Computed values

We ran r²SCAN+rVV10 on GaZnMn2 [Fm-3m] and found that its net moment is 1.78 μB/atom.
When the (10-10) NiCsI3 surface [P6_3/mmc] (film thickness 6.8 Å) is calculated with LDA+U+SOC (remark: not the ground state), the net moment is 0.40 μB/atom.